{"formula": "the reaction Ta(N(CH3)2)3(NH2)* → Ta(N(CH3)2)2(NH2)* + N(CH3)2* on N-terminated ε-TaN(10-11)", "xc": "r2SCAN+rVV10//rev-vdW-DF2", "remark": "this method puts whole depositions too far uphill", "reaction energy with each species adsorbed separately [eV]": -0.44}
{"formula": "reaction MoCp(CO)* → Mo(CO)* + (Cp)* on Mo(111)", "xc": "rev-vdW-DF2", "remark": "this method puts whole depositions too far uphill", "reaction energy with each species adsorbed separately [eV]": 0.20}
{"formula": "the reaction O2* → 2 O* on Ir(111) precovered with 2.9 CH2CHCH2 per nm²", "case": "1.03 nm² cell", "xc": "rev-vdW-DF2", "remark": "not checked against measurements", "reaction energy with each species adsorbed separately [eV]": -2.34}
{"formula": "fragmentation of adsorbed CH2NH into CH2 and NH adspecies on Si-terminated t-WSi2(112)", "xc": "optB88-vdW//rev-vdW-DF2", "remark": "not checked against measurements; the surface itself rearranges", "reaction energy with each species adsorbed separately [eV]": -0.61}
{"formula": "amorphous Al2O3 surface bearing 7.2 OH groups per nm²", "case": "reaction C3H7Cl2Si* + H2 → C3H8Cl2Si + H* at a full inhibitor layer of trichloro(propyl)silane (bound by Si(nPr)Cl3 + H* → SiC3H7Cl2* + HCl; 2.7 per nm²), surface cell area 1.11 nm²", "xc": "HSE06-D3(BJ)//r2SCAN+rVV10", "remark": "r2SCAN+rVV10 missed its lab check on layers' densities and losses; one patch of a glass that a learned potential made; other bonds change too; the slab has a lower form", "energy of the adsorbed products relative to the separated reactants [eV]": 1.19, "reaction energy from the separated reactants to the separated products [eV]": 2.21, "desorption energy E_des of the gas-phase product [eV]": 1.01}
{"formula": "clean Ru(0001)", "case": "reaction Ru(chd)(CO)3 → C9H7O3Ru* + H* (by C-H scission; Ru(chd)(CO)3 = tricarbonyl(1,3-cyclohexadiene)ruthenium), surface cell area 1.01 nm²", "xc": "rev-vdW-DF2//r2SCAN+rVV10", "remark": "not checked against measurements", "energy of the adsorbed products relative to the separated reactants [eV]": -3.01}
{"formula": "OH(ads) → H(ads) + O(ads) on Rh(111) with 7.9 O atoms per nm² preadsorbed", "case": "supercell area of 1.01 nm²", "xc": "optB88-vdW//rev-vdW-DF2", "remark": "not checked against measurements; the layer rearranges into a higher form than its reference, and a lower one may exist; the search may have missed a lower arrangement of the layer", "reaction energy with each species adsorbed separately [eV]": 0.43}
{"formula": "Si(111) covered by 1 ML H (one per top Si atom)", "case": "etch step (*Si)SiCl3 + HCl(g) → *SiH + SiCl4(g) (HCl breaking the last Si-Si back bond; once the site has reacted with 2 HCl), 1.15 nm² supercell", "xc": "RPBE//r2SCAN+rVV10", "remark": "not checked against measurements; other bonds change too", "reaction energy to the adsorbed products, referenced to the separated reactants, excluding desorption [eV]": -1.03}